Calculated properties

GGA-PBEsol run on YRhZn, (10-10)-oriented film, roughly 12 angstroms thick, using the ordered phase's crystallographic axes, outermost rhodium atoms replaced by palladium finished: mean distance to the nearest neighbour = 2.670 Å, height between the outermost atoms = 10.74 Å, distance from a replaced site to the nearest atom of the rest of the film = 2.648 Å